Calculated properties

At the ωB97X-D3(BJ) level, gaseous Rh(MeCp)(chd) (chd: 1,3-cyclohexadiene) shows an electric dipole magnitude of 0.48 D.